Computed values

Compound; System; Method; Remark; Result
diamond-cubic Ge; P_Ge-Hᵢ, at the measured lattice, charge 0; r²SCAN; "such values missed their lab check; one k-point can split like atoms by about 0.3 eV"; initial-state Ge 2p binding-energy shift from the perfect crystal (one atom 6.2 Å from the defect's centre) -0.12 eV
zinc-blende Si₀.₅Ge₀.₅; Zn_Si, an ordered alloy, charge -2; r²SCAN; "such values missed their lab check; one k-point can split like atoms by about 0.3 eV"; initial-state Ge 2p binding-energy shift from the perfect crystal (mean over 4 atoms 2.4 Å from the defect's centre) -1.19 eV